compound	case	functional	remark	quadrupole coupling C_Q of ⁶⁷Zn [MHz]	field-gradient asymmetry η
amorphous InGaZnO$_4$ cooled from the melt at 3 K/ps	Zn atom (bonded to 4 O; 2.71 Å from the defect) at an O vacancy (charge +2; the missing O was bonded to 1 Ga and 2 Zn; nearest metals Ga at 2.0 Å, Zn at 2.1 Å, Zn at 2.7 Å, Ga at 3.1 Å and Ga at 3.1 Å)	DFT (r2SCAN)	such values missed their lab check; a learned potential made the glass; the structure isn't a minimum in HSE06; includes a lasting rearrangement of the glass	32.9	0.76